{"compound": "Cu4CdZnSn2S8", "space_group": "P-42m, No. 111", "system": "conduction-band electrons", "method": "HSE06 + spin-orbit coupling", "Seebeck coefficient α for a doping density of 1e+18/cm³ at 600 K [μV/K]": -358, "Seebeck coefficient α for a doping density of 1e+19/cm³ at 600 K [μV/K]": -175, "Seebeck coefficient α for a doping density of 1e+20/cm³ at 600 K [μV/K]": -63}